{"compound": "Pt4AlGa", "space_group": "Pmc21", "method": "WC", "remark": "doubtful: it includes the strain energy of another functional's geometry", "E_form [eV/atom]": -0.6}
{"compound": "CaCu3GeO12Si3", "space_group": "R-3, no. 148", "method": "HSE06", "volume per atom [A^3/atom]": 9}
{"compound": "pyrite IrO2", "system": "H substitutional on O (HO), 12.5% H-doped", "method": "HISS+SOC", "density of states within about 0.4 eV of the Fermi energy [states/eV per atom]": 0.239}
{"compound": "OSc3Sn (100)", "space_group": "P4/mbm, no. 127", "system": "12.3 Å thick", "method": "HSE06", "remark": "doubtful: it includes the strain energy of another functional's geometry", "γ_surf [J m⁻²]": 1.3}
{"compound": "BaNi2Al9", "space_group": "P6/mmm", "system": "Zn substituting for Ni, 1 in 4", "method": "TM", "remark": "doubtful: it includes the strain energy of another functional's geometry", "ΔE_sub [eV]": 2.7}
{"compound": "PSr2 (110)", "space_group": "Fd-3m, no. 227", "system": "11.0 Å thick", "method": "PBEsol", "γ_surf [J m⁻²]": 0.7}
{"compound": "Cr5Ir", "space_group": "P4/mmm, no. 123", "method": "PBEsol", "lattice parameter a [Å]": 2.817, "cell length c [Å]": 8.836, "density ρ [g/cm^3]": 10.71, "mean nearest-neighbor separation [Å]": 2.439, "minimum interatomic distance [Å]": 2.397}
{"compound": "CuIn4Pd2", "space_group": "R-3m, no. 166", "system": "neutral Cu antisite on the Pd site (CuPd), 28-atom host supercell", "method": "HSE06", "density of states within about 0.4 eV of the Fermi energy [states/eV per atom]": 0.365}
{"compound": "monoclinic Ge2In2O7", "system": "Nb substitutional on In (NbIn), 1 of 6 replaced", "method": "PBEsol+DMFT", "long-time d-shell moment in the paramagnet (maximum over sites) [μ_B]": 0.933, "maximum instantaneous local moment of a d shell [μ_B]": 1.515}
{"compound": "Co3Ga2Ge", "space_group": "Cmmm", "system": "neutral Co vacancy (next to 6 Co, 4 Ga and 4 Ge), 24-atom cell, from the pure elements", "method": "HSE06", "remark": "doubtful: it includes the strain energy of another functional's geometry", "formation energy [eV]": 0.6}
{"compound": "BiFe2LaO6", "space_group": "R32, no. 155", "method": "MS-PBEl", "remark": "doubtful: the cell and its end members may not have kept one structure", "enthalpy of mixing ΔH_mix from the R-3c end members LaFeO3 and BiFeO3 [meV per atom]": -1.582}
{"compound": "Al2CoCuRu2 (101)", "space_group": "P4/mmm, no. 123", "system": "8.3 Å thick", "method": "optB86b-vdW", "density of states within about 0.2 eV of the Fermi energy [states/eV per atom]": 1.074}
{"compound": "PdS6Ta2", "space_group": "C2/m, no. 12", "system": "W substitutional on Ta (WTa), 1 of 6 replaced", "method": "rVV10", "ΔE_sub [eV]": 1.7}
{"compound": "pyrochlore Hg2O7Sb2", "method": "HSE06", "lattice parameter a [Å]": 10.38}
{"compound": "CrNa2O4 (100)", "space_group": "I-42m, no. 121", "system": "8.3 Å thick", "method": "HSE12s", "remark": "doubtful: it includes the strain energy of another functional's geometry", "γ_surf [J m⁻²]": 0.3}
{"compound": "C8NbSi4Zr3", "space_group": "Pm, no. 6", "system": "B substitutional on C (BC) (site 1 of 8), 1 of 16 replaced", "method": "r²SCAN+D3(BJ)-ATM+SOC", "remark": "doubtful: it includes the strain energy of another functional's geometry", "ΔE_sub [eV]": 0.9}
{"compound": "Fe3Ge", "space_group": "Fm-3m, no. 225", "system": "Ni substitutional on Fe (NiFe) (next to 4 Fe and 4 Ge), 1 of 24 replaced", "method": "r²SCAN+rVV10", "ΔE_sub [eV]": -0.7}
{"compound": "As2NbRh", "space_group": "Pnma, no. 62", "method": "HISS", "density of states within about 0.4 eV of the Fermi energy [states/eV per atom]": 0.337}
{"compound": "Mo4TaTi", "space_group": "Cmmm, no. 65", "method": "PBEsol", "min. optical phonon freq. at Γ (imag. as negative) [cm-1]": 160.2}
{"compound": "HfPd2Zr3", "space_group": "P4mm, no. 99", "system": "Pt substitutional on Pd (PtPd) (next to 8 Zr), 1 of 8 replaced", "method": "r²SCAN", "lattice parameter a [Å]": 3.314, "cell length c [Å]": 10.82, "average nearest-neighbor distance at the 8-coordinate dopant site [Å]": 2.895, "relative variation of the volume per atom [%]": -0.071}
{"compound": "Ir2TaTi", "space_group": "P4/mmm, no. 123", "method": "HSE06", "density of states within about 0.4 eV of the Fermi energy [states/eV per atom]": 0.317}
{"compound": "In2Rh", "system": "thin (10-10)-oriented layer, approximately 13 Å thick, with Ga on the outermost In sites", "method": "v2-sregTM", "work function [eV]": 4.5}
{"compound": "FN5Y6", "system": "thin (010)-oriented layer, ~10 Å thick ({110} of the parent cubic lattice)", "method": "PBEsol", "lattice parameter a [Å]": 5.948, "length of lattice vector b [Å]": 5.957, "mean nearest-neighbor separation [Å]": 2.286, "geometric thickness (center to center of the outermost atoms) [Å]": 8.984}
{"compound": "TiV3 (001)", "space_group": "Cmcm, no. 63", "system": "8.4 Å thick", "method": "r²SCAN", "mean nearest-neighbor separation [Å]": 2.408, "film thickness (nucleus to nucleus) [Å]": 6.392, "minimum interatomic distance [Å]": 2.325}